GGA-PBEsol gives the point defect Br_Cl (site 1 of 2) in Cl₆MnNa₂Pb (R3) (1 in every 24 substituted) a M_tot per cell of 20 μ_B and a maximum site-projected spin moment of 4.418 μ_B.

PET-OMAD-S (machine-learned potential) predicts that the CaMgPd (100) surface (Pnma) (14.5 Å thick) has a surface energy of 1.0 J/m².

r²SCAN predicts that Cl substituting for N (site 1 of 2) in γ-Nb4N3 (I4/mmm) (1 in 15) has a DOS near E_F (about ±0.4 eV) of 0.387 states/eV per atom.

GGA-PBEsol gives the MoNb₃Ru₂ (110) surface (P4/mmm) (4.5 Å thick) (remark: doubtful) a DOS near E_F (about ±0.2 eV) of 0.963 states/eV per atom.